compound, space group, method, enthalpy of formation [eV/atom]
ZrSnSe3Te, P3m1, DFT-LDA, -0.75
BeCuGe₂As₄, I-42m, PET-OMat-S (machine-learned potential), -0.07